DFT results

Task: estimate the r²SCAN result for a (001)-oriented surface of HgS (P42/mnm) (film thickness 12.5 Å).
Answer: calculated energy band gap 0.76 eV
Experimentally, bulk HgS (α, P3121) has a band gap of 2.03 eV (direct).

Q: What does HSE06 give for a (100)-oriented surface of AgF6GaRb (C2) (film thickness 11.5 Å)?
A: The ionisation energy is 7.52 eV.

Task: estimate the AK13 result for ordered AlP0.6Sb0.4 (Imm2).
Answer: average electron effective mass 0.48 m0

Q: What does HSE06 give for Sc2Se2Te (Immm)?
A: The unit-cell edge length a is 3.970 Å, the b lattice parameter is 5.366 Å, the unit-cell parameter c is 12.66 Å, the mass density is 4.622 g/cm^3, the ⟨dNN⟩ is 2.733 Å and the min. internuclear distance is 2.690 Å.

Task: estimate the GAM result for a potassium atom occupying a lanthanum lattice site (next to 1 Bi, 3 Sb and 2 Te) in BiLa6Sb3Te2 (P-1) (1 out of 18) (remark: doubtful: it includes the strain energy of another functional's geometry).
Answer: energy of substitution 0.96 eV

Q: What does r²SCAN give for a hafnium atom occupying an iron lattice site (site 2 of 2) in beta-FeSi2 (1 out of 16)?
A: The energy of substitution is 3.13 eV.

Task: estimate the r²SCAN result for a lead atom occupying a zirconium lattice site in c-N4Zr3 (I-43d) (1 out of 12).
Answer: energy of substitution 7.74 eV

Q: What does PBEsol+DMFT give for Ba2O2RuSe2 (C2/m)?
A: The largest local d moment surviving at long times in the paramagnet is 1.738 Bohr magnetons and the largest equal-time local magnetic moment of any d shell is 2.141 Bohr magnetons.